At the r2SCAN+U level, LiTlCo₂F₈ in Cmmm, No. 65 shows a minimum Co–F interatomic distance of 2.01 Å, a minimum Li–F interatomic distance of 2.06 Å and a minimum Tl–F interatomic distance of 2.16 Å. According to r2SCAN+rVV10, Pd₂PtTe₆ in C2/m, No. 12 has a minimum Pt–Te interatomic distance of 2.68 Å and a minimum Pd–Te interatomic distance of 2.69 Å. According to r2SCAN+rVV10, Sr₂MgP₂ in Ibam, No. 72 has a minimum Mg–P interatomic distance of 2.57 Å and a minimum Sr–P interatomic distance of 3.04 Å. At the r2SCAN+rVV10 level, K₂PbHgI₆ in P1, No. 1 shows a minimum Hg–I interatomic distance of 2.83 Å, a minimum Pb–I interatomic distance of 3.00 Å and a minimum K–I interatomic distance of 3.43 Å. According to r2SCAN+U, Ba₃Sc₂PuO₉ in P3̄m1, No. 164 has a minimum Sc–O interatomic distance of 2.03 Å, a minimum Pu–O interatomic distance of 2.06 Å and a minimum Ba–O interatomic distance of 2.88 Å. According to r²SCAN, Ac₂Cu₂O₅ in C2/m, No. 12 has a minimum Cu–O interatomic distance of 1.86 Å and a minimum Ac–O interatomic distance of 2.48 Å. At the r²SCAN level, Mg₄Pd₅Au₄ in I4/m, No. 87 shows a minimum Mg–Pd interatomic distance of 2.66 Å and a minimum Mg–Au interatomic distance of 2.77 Å. At the r²SCAN level, NaAlSn2F8 in P-1 shows a minimum Al–F interatomic distance of 1.78 Å, a minimum Sn–F interatomic distance of 2.07 Å and a minimum Na–F interatomic distance of 2.18 Å. At the r²SCAN level, YIr₄Sn₆ in I4̄2m, No. 121 shows a minimum Ir–Sn interatomic distance of 2.60 Å and a minimum Y–Ir interatomic distance of 3.16 Å. At the r²SCAN level, HfCrGa2 in Pnma shows a minimum Cr–Ga interatomic distance of 2.48 Å and a minimum Hf–Ga interatomic distance of 2.80 Å. According to r2SCAN+rVV10, HgOsCl₅ in P1̄, No. 2 has a minimum Hg–Cl interatomic distance of 2.31 Å and a minimum Os–Cl interatomic distance of 2.35 Å. At the r2SCAN+rVV10 level, MoO₂Cl₂·H₂O in Pmn2₁, No. 31 shows a minimum O–H interatomic distance of 0.97 Å, a minimum Mo–O interatomic distance of 1.67 Å and a minimum Mo–Cl interatomic distance of 2.33 Å. At the r2SCAN+U level, KIn₂PuCl₆ in C2, No. 5 shows a minimum Pu–Cl interatomic distance of 2.72 Å, a minimum In–Cl interatomic distance of 2.89 Å and a minimum K–Cl interatomic distance of 3.07 Å. According to r²SCAN, VWPd₄ in P4/mmm, No. 123 has a minimum V–Pd interatomic distance of 2.68 Å and a minimum W–Pd interatomic distance of 2.74 Å. At the r²SCAN level, Y₂CoGe₄ in Amm2, No. 38 shows a minimum Co–Ge interatomic distance of 2.28 Å, a first-neighbor distance r(Ge–Ge) of 2.58 Å and a minimum Y–Ge interatomic distance of 2.99 Å. According to r²SCAN, Ba₂ZrW₂N₆ in R3̄m, No. 166 has a minimum W–N interatomic distance of 1.82 Å, a minimum Zr–N interatomic distance of 2.20 Å and a minimum Ba–N interatomic distance of 3.13 Å. At the r²SCAN level, Zr₄GeC₂ in Cmcm, No. 63 shows a minimum Zr–C interatomic distance of 2.29 Å and a minimum Zr–Ge interatomic distance of 2.68 Å. According to r²SCAN, K₂ScUS₄ in P2/m, No. 10 has a minimum Sc–S interatomic distance of 2.65 Å, a minimum U–S interatomic distance of 2.79 Å and a minimum K–S interatomic distance of 3.12 Å. At the r²SCAN level, BaAgF₄ in Cmcm, No. 63 shows a minimum Ag–F interatomic distance of 2.10 Å and a minimum Ba–F interatomic distance of 2.68 Å. According to r²SCAN, Zr₂FePtBi₂ in I4̄2d, No. 122 has a minimum Fe–Bi interatomic distance of 2.68 Å, a minimum Zr–Fe interatomic distance of 2.73 Å and a minimum Zr–Pt interatomic distance of 2.77 Å. At the r2SCAN+rVV10 level, CsRbSiTeSeS in C2/m shows a minimum Si–S interatomic distance of 2.21 Å, a minimum Si–Se interatomic distance of 2.22 Å, a minimum Si–Te interatomic distance of 2.46 Å, a minimum Rb–Se interatomic distance of 3.42 Å and a minimum Cs–Se interatomic distance of 3.64 Å. At the r2SCAN+rVV10 level, Y₃CoTe in P2₁/m, No. 11 shows a first-neighbor distance r(Co–Co) of 2.26 Å, a minimum Y–Co interatomic distance of 2.76 Å and a minimum Y–Te interatomic distance of 3.15 Å. At the r²SCAN level, Fe2VAl in Fm-3m shows a minimum Fe–Al interatomic distance of 2.45 Å and a minimum Fe–V interatomic distance of 2.45 Å. At the r²SCAN level, Cu9S5 in R-3m shows a minimum Cu–S interatomic distance of 2.24 Å and a first-neighbor distance r(Cu–Cu) of 2.63 Å.